DFT results

According to DFT (PBEsol), the band of the O-H stretch of hydrogen-bonded OH bonded to Si (the higher in wavenumber of 2 such; one mode per cell) at the reacting site before the step Ge-O-H* + Hf(NMe2)4 → Ge-O-Hf(NMe2)3* + HNMe2 (earlier: GeCl4 binds at O-H and loses Cl as HCl, then H2O replaces the grafted group's Cl with OH, releasing HCl (three times)) on OH-terminated α-cristobalite SiO2(101) with 4.9 single Si-OH groups per nm² (1.6 nm² surface cell) has an average length of the stretching bonds of 0.993 Å.